According to GGA-PBEsol, the band of the antisymmetric C-H stretch of CH3 bonded to O (4 modes per cell) at the reacting site after the step O-H* + Si(nPr)(OMe)3 → O-Si(nPr)(OMe)2* + MeOH on SiO<sub>2</sub>(101) (α-cristobalite, 4.9 single silanols/nm²) (1.6 nm² surface cell) (remark: the product may have lower forms) has a mean bond length ⟨r⟩ of the stretching bonds of 1.102 Å.